Calculated properties

SrCdHf$_{2}$O$_{6}$ (space group Pmn2$_{1}$, no. 31) by DFT-HSE06 => calculated lowest direct bandgap 4.69 eV, calculated SOC-corrected band gap 4.63 eV
MgBeTe$_{2}$ (space group I$\bar{4}$2d, no. 122) by r2SCANh => magnetization M 0.00 μ_B/atom